DFT results

| Compound | Symmetry | Theory | Result |
|---|---|---|---|
| Al3Hg2ZnSc6 | Cmmm | PET-OMAD-S (machine-learned potential) | formation energy -0.47 eV/atom |
| SnNa2TeO6 | R-3 | MACE-MPA-0 (machine-learned potential) | formation energy -1.60 eV/atom |
| AgYSe2 | C2/m | DD-r2SCANH | calculated band gap 2.96 eV |
| PbSnNaKBr6 | R3 | PET-OMat-S (machine-learned potential) | formation energy -1.32 eV/atom |